Computed values

compound  symmetry  system  theory  remark  result
ordered SnS1.5Te0.5  -  Sb_S defect (site 2 of 3) in a sheet, sublattice concentration 1/18  r2SCAN  -  substitution energy 1.68 eV
Hf-Rh-In compound Hf3Rh4In  R-3m, No. 166  neutral Vac_Hf defect (14-fold site), 32-atom cell, chemical potentials of the pure elements  PET-OMat-S (machine-learned potential)  -  formation energy 2.34 eV
Mg-Pt compound Mg5Pt3  P-1, No. 2  neutral Vac_Pt defect (8-fold site), platinum-rich, 32 atoms/cell  PBEsol  -  formation energy 1.63 eV
Hf-Mn compound Hf4Mn  I4/m, No. 87  Zr_Hf defect, sublattice concentration 1/20  PBEsol  -  density of states within about 0.4 eV of the Fermi level 1.040 states/eV per atom
NbMo3S4Se4  Pmm2, No. 25  Cl_S defect (next to 3 Mo), sublattice concentration 1/16  rVV10  -  substitution energy 0.20 eV
copper titanium zirconium sulfide CuTiZrS4  Imma, No. 74  neutral Vac_Ti defect, 28-atom cell, chemical potentials of the pure elements  PBEsol  -  formation energy 4.25 eV
Ni8In  I4/mmm  (110) surface, 10.7 Å film  LDA  doubtful: it includes the strain energy of another functional's geometry  surface energy 3.25 J/m²
fcc Ir  Fm-3m  -  r2SCAN  -  density of states within about 0.4 eV of the Fermi level 0.875 states/eV per atom
elpasolite K2NaCuF6  -  Hg_Cu defect, sublattice concentration 1/4  MACE-MPA-0 (machine-learned potential)  -  substitution energy 1.74 eV
indium selenide InSe3  P1, No. 1  nanosheet, N = 2 layers  HSE06+D3  -  calculated band gap 1.61 eV
CaGeO3 wollastonite  P-1  -  HSE06  -  calculated widest gap near the Fermi level 5.434 eV; calculated gap between filled and empty levels 5.434 eV
Co-Pt-Ni compound Co2Pt4Ni3  C2/m, No. 12  -  HISS  -  calculated band gap 0.00 eV
LaIr2B2C  I4/mmm, No. 139  -  r²SCAN+SOC  -  density of states within about 0.2 eV of the Fermi level 0.385 states/eV per atom
Ta-Nb-Ru compound TaNb5Ru6  Immm, No. 71  -  MACE-MPA-0 (machine-learned potential)  -  formation energy -0.28 eV per atom
InGaS2  C2/c  (100) surface, 11.7 Å film  WC  -  work function 5.14 eV
Ba-Sc-Pd-Sn compound Ba2ScPd4Sn3  P-4m2, No. 115  neutral Pd_Sn defect (5-fold site), 30-atom supercell  HSEsol  -  density of states within about 0.4 eV of the Fermi level 0.510 states/eV per atom